DFT results

Q: What does r²SCAN give for Ti₃Pt₄Cu [No. 51]?
A: The mean Bader charge (Ti) is 1.48 e, the mean Bader charge (Pt) is -1.15 e and the mean Bader charge (Cu) is 0.17 e.

Q: What does r²SCAN+rVV10 give for Sr₂RhPt₃Bi₄ [No. 115]?
A: The mean Bader charge (Sr) is 1.45 e, the mean Bader charge (Rh) is -0.64 e, the mean Bader charge (Pt) is -1.09 e and the mean Bader charge (Bi) is 0.25 e.

Q: What does r²SCAN+rVV10 give for Ta₃S₂ [No. 139]?
A: The mean Bader charge (Ta) is 0.76 e and the mean Bader charge (S) is -1.14 e.

Q: What does r²SCAN give for Hf9Mo4P [P63/mmc]?
A: The mean Bader charge (Hf) is 0.83 e, the mean Bader charge (Mo) is -1.34 e and the mean Bader charge (P) is -2.13 e.

Task: estimate the r²SCAN result for Ti₂Cr₂AlC₃ [No. 194].
Answer: mean Bader charge (Ti) 1.75 e, mean Bader charge (Cr) 0.77 e, mean Bader charge (Al) 0.09 e and mean Bader charge (C) -1.71 e

Task: estimate the r²SCAN+U+rVV10 result for UTiCl6 [C2/m].
Answer: mean Bader charge (U) 2.33 e, mean Bader charge (Ti) 1.70 e and mean Bader charge (Cl) -0.67 e

Q: What does r²SCAN+rVV10 give for C₅H₈BrCuF₂NO₂ [No. 11]?
A: The mean Bader charge (F) is -0.76 e.

Task: estimate the r²SCAN+rVV10 result for Ba2SrB2S6 [C2/m].
Answer: mean Bader charge (Ba) 1.54 e, mean Bader charge (Sr) 1.53 e, mean Bader charge (B) 1.79 e and mean Bader charge (S) -1.36 e

Task: estimate the r²SCAN result for WNi₆Rh [No. 139].
Answer: mean Bader charge (W) 0.96 e, mean Bader charge (Ni) -0.07 e and mean Bader charge (Rh) -0.57 e

Task: estimate the r²SCAN result for Zr₄BiSb [No. 107].
Answer: mean Bader charge (Zr) 0.89 e, mean Bader charge (Bi) -1.71 e and mean Bader charge (Sb) -1.84 e

Q: What does r²SCAN+rVV10 give for Dy₂Te₅O₁₃ [No. 2]?
A: The mean Bader charge (Dy) is 2.28 e, the mean Bader charge (Te) is 2.41 e and the mean Bader charge (O) is -1.28 e.

Task: estimate the r²SCAN result for Cs2NaIrF6 [Fm-3m].
Answer: mean Bader charge (Cs) 0.92 e, mean Bader charge (Na) 0.92 e, mean Bader charge (Ir) 1.69 e and mean Bader charge (F) -0.74 e

Q: What does r²SCAN+rVV10 give for KAu3S2 [P-3m1]?
A: The mean Bader charge (K) is 0.86 e, the mean Bader charge (Au) is 0.04 e and the mean Bader charge (S) is -0.49 e.

Task: estimate the r²SCAN result for Mg₂ZrPt₃ [No. 123].
Answer: mean Bader charge (Mg) 1.62 e, mean Bader charge (Zr) 1.64 e and mean Bader charge (Pt) -1.63 e

Q: What does r²SCAN give for YGeSi [Cmcm]?
A: The mean Bader charge (Y) is 1.63 e, the mean Bader charge (Ge) is -0.63 e and the mean Bader charge (Si) is -1.00 e.

Q: What does r²SCAN+U give for KFeAlF₆ [No. 15]?
A: The mean Bader charge (K) is 0.92 e, the mean Bader charge (Fe) is 1.60 e, the mean Bader charge (Al) is 2.63 e and the mean Bader charge (F) is -0.86 e.

Task: estimate the r²SCAN+rVV10 result for Cs2ReBr2Cl4 [I4/mmm].
Answer: mean Bader charge (Cs) 0.87 e, mean Bader charge (Re) 1.71 e, mean Bader charge (Br) -0.52 e and mean Bader charge (Cl) -0.60 e

Task: estimate the r²SCAN result for HfZn₃ [No. 166].
Answer: mean Bader charge (Hf) 1.39 e and mean Bader charge (Zn) -0.46 e

Q: What does r²SCAN+rVV10 give for Cs₂LaCuCl₆ [No. 225]?
A: The mean Bader charge (Cs) is 0.88 e, the mean Bader charge (La) is 2.05 e, the mean Bader charge (Cu) is 0.73 e and the mean Bader charge (Cl) is -0.76 e.

Task: estimate the r²SCAN+rVV10 result for Pt2Te3 [R-3c].
Answer: mean Bader charge (Pt) -0.43 e and mean Bader charge (Te) 0.29 e

Q: What does r²SCAN give for Mg₃HfIn₄ [No. 139]?
A: The mean Bader charge (Mg) is 1.48 e, the mean Bader charge (Hf) is 0.67 e and the mean Bader charge (In) is -1.27 e.

Task: estimate the r²SCAN+U result for CoCmO₃ [No. 167].
Answer: mean Bader charge (Co) 1.55 e, mean Bader charge (Cm) 2.13 e and mean Bader charge (O) -1.23 e

Q: What does r²SCAN+U give for Ca2NiCoSi4O12 [C2]?
A: The mean Bader charge (Ca) is 1.64 e, the mean Bader charge (Ni) is 1.40 e, the mean Bader charge (Co) is 1.46 e, the mean Bader charge (Si) is 3.32 e and the mean Bader charge (O) is -1.62 e.

Task: estimate the r²SCAN result for Fe2Zn5 [P4/mbm].
Answer: mean Bader charge (Fe) 0.04 e and mean Bader charge (Zn) -0.02 e

Task: estimate the r²SCAN+rVV10 result for RbNa₂BiCl₆ [No. 146].
Answer: mean Bader charge (Rb) 0.88 e, mean Bader charge (Na) 0.88 e, mean Bader charge (Bi) 1.76 e and mean Bader charge (Cl) -0.73 e

Task: estimate the r²SCAN result for Eu₃RuO₇ [No. 63].
Answer: mean Bader charge (Eu) 2.08 e, mean Bader charge (Ru) 2.13 e and mean Bader charge (O) -1.20 e

Q: What does r²SCAN+rVV10 give for C₂H₁₂CuN₈O₈ [No. 15]?
A: The mean Bader charge (Cu) is 1.11 e, the mean Bader charge (C) is 0.88 e, the mean Bader charge (O) is -0.55 e, the mean Bader charge (N) is -0.46 e and the mean Bader charge (H) is 0.44 e.

Q: What does r²SCAN give for Ti₂Cu₄Zn₃ [No. 164]?
A: The mean Bader charge (Ti) is 1.36 e, the mean Bader charge (Cu) is -0.59 e and the mean Bader charge (Zn) is -0.12 e.

Q: What does r²SCAN+rVV10 give for C₆H₄Cl₂N₂O₂ [No. 14]?
A: The mean Bader charge (C) is 0.21 e, the mean Bader charge (H) is 0.32 e, the mean Bader charge (O) is -0.54 e, the mean Bader charge (N) is -0.52 e and the mean Bader charge (Cl) is -0.21 e.

Q: What does r²SCAN+rVV10 give for BiSbTe [No. 62]?
A: The mean Bader charge (Bi) is 0.56 e, the mean Bader charge (Sb) is -0.04 e and the mean Bader charge (Te) is -0.52 e.

Task: estimate the r²SCAN result for Pt4Cu2Ga [P1].
Answer: mean Bader charge (Pt) -0.40 e, mean Bader charge (Cu) 0.34 e and mean Bader charge (Ga) 0.90 e

Task: estimate the r²SCAN result for cubic SRO [No. 221].
Answer: mean Bader charge (Sr) 1.64 e, mean Bader charge (Ru) 1.87 e and mean Bader charge (O) -1.17 e